DFT results

Sn4SbP2 (R-3m), Bi substituting for Sn (6-fold site), 1 in 16 / r2SCAN / lattice parameter a 4.129 Å / lattice constant c 36.39 Å / avg. dopant–NN distance (6 neighbors) 3.055 Å / relative change in mean atomic volume 1.074 %
TiAg2Cu3Al4 (Cm), Cd-for-Ag substitution (13-fold site), 1/6 substitution / r2SCAN+SOC / average DOS within approximately ±0.4 eV of the Fermi level 0.476 states/eV per atom
CaTi2O4-type magnesium aluminum oxide / PBE0 / calculated widest DOS gap near the Fermi level E_F 7.892 eV / calculated E_LUMO − E_HOMO 7.892 eV
Ta3V2Mo3 (010) (Immm), t_film = 11.2 Å / HSE06 / E_vac − E_F 4.85 eV
BaCuCrTe3 (P21/m) / MACE-MPA-0 (machine-learned potential) / bulk modulus B 34 GPa
In3AlO6 (P-6m2), P-for-O substitution (next to 4 In), 1/18 substitution / r2SCAN / substitution energy 5.39 eV
MgHgS2 (11-20) (R-3m), t_film = 7.9 Å / TASK / electron affinity (EA) 3.08 eV
HfFe5B2 (Immm), Mn-for-Fe substitution (9-fold site), 1/15 substitution / BLYP / average DOS within approximately ±0.4 eV of the Fermi level 0.624 states/eV per atom / degree of spin polarisation around E_F -11.81 % / total magnetization of the cell 28.19 μB / largest atomic spin magnetic moment 2.058 μB
Ta2W2O11 (R-3m) / rVV10 / G_H 25.56 GPa / Young's modulus E in the Hill approximation 66.34 GPa / single-crystal elastic constant C11 151.8 GPa / single-crystal elastic constant C12 76.92 GPa / single-crystal elastic constant C13 32.11 GPa
Mo3S2Se3Te (Cm), two-dimensional crystal, 2-layer / HISS (remark: doubtful) / directional harmonic mean hole mass ⟨1/m_h*⟩⁻¹ 1.496 m₀
Y5Bi4Se (100) (I4/m), t_film = 19.4 Å / mTASK / E_vac − E_F 2.67 eV
SrCa3Au2Zn6 (Pm) / PBEsol / enthalpy of formation -0.41 eV/atom
HfTaSb2 (P21) / PBEsol / cell volume per atom 20.4 Å^3/atom
Fe5Al8 (I-43m), As substituting for Al (12-fold site), 1 in 16 / PBEsol / substitution energy 0.95 eV
KAgReBr6 (P312) / PBEsol / enthalpy of formation -0.73 eV/atom
double perovskite Ba2MgUO6, Pb-for-Mg substitution, 1/4 substitution / TASK / calculated E_LUMO − E_HOMO 0.955 eV
Ca2AsH (100) (P4/nmm), t_film = 8.7 Å / r2SCAN / ionisation energy 3.05 eV
RbSc5Se8 (C2/m) / PBEsol / directional harmonic mean hole mass ⟨1/m_h*⟩⁻¹ 0.317 m₀
Fe6AlGe (P-6m2), neutral vacant Fe site (site 1 of 2), 24-atom simulation cell / r2SCAN+rVV10 / average DOS within approximately ±0.4 eV of the Fermi level 0.600 states/eV per atom / degree of spin polarisation around E_F -40.04 % / total magnetization of the cell 43 μB / largest atomic spin magnetic moment 2.735 μB
Pd5In2Ge (Pbam), (100) surface, 11.2 Å film / r2SCAN+SOC / average DOS within approximately ±0.2 eV of the Fermi level 0.354 states/eV per atom
Mg4Zn3O7 (R3m), N-for-O substitution (site 5 of 7), doped with 4.76% nitrogen / r2SCAN / calculated widest DOS gap near the Fermi level E_F 2.016 eV / calculated E_LUMO − E_HOMO 0.255 eV
Ga3Al2P3Sb2 (100) (Imm2), t_film = 8.1 Å / optPBE-vdW (remark: doubtful: it includes the strain energy of another functional's geometry) / specific surface energy 0.71 J/m^2
Ti5Ta5Si6 (Amm2), neutral vacant Ta site (next to 5 Si, 4 Ta and 6 Ti), supercell size: 32 atoms, reference: pure elements / HSE06 (remark: doubtful: it includes the strain energy of another functional's geometry) / defect formation enthalpy ΔH_f 3.26 eV
InGa3Sb4 (P3m1), neutral Ga antisite on the In site, supercell size: 32 atoms, reference: pure elements / r2SCAN / defect formation enthalpy ΔH_f -0.09 eV
PdAuAg4 (C2/m) / EAM (force field) / cell volume per atom 16.4 Å^3/atom
Cd2Ir2Al3Sn (Cm) / vdW-DF-C09 (remark: doubtful: it includes the strain energy of another functional's geometry) / mixing energy relative to CdIrSn2 and CdIrAl2 in the Cmcm structure -12.30 meV per atom
NiAgF2 (R-3m), (11-20) surface, 5.8 Å film / PBEsol+DMFT / largest local d moment surviving at long times in the paramagnet 1.940 μB / maximum instantaneous local moment of a d shell 1.956 μB
Rb2ReCl6 (111) (Fm-3m), t_film = 23.0 Å / LDA (VWN) (remark: not the ground state) / net magnetization 0.33 Bohr magnetons per atom
In4Ga4N7As (Pm) / PBEsol / enthalpy of formation -0.09 eV/atom
Zr2CoNiSi2 (Pmc21) / MS-PBEl / average DOS within approximately ±0.4 eV of the Fermi level 0.616 states/eV per atom
La3NiSi3 (Imm2), (010) surface, 4.3 Å film / r2SCAN / average DOS within approximately ±0.2 eV of the Fermi level 0.995 states/eV per atom
CaTiF6 (calcium hexafluorotitanate), (001)-oriented slab, ≈8-Å-thick layer / HSE06 / electron affinity (EA) 4.19 eV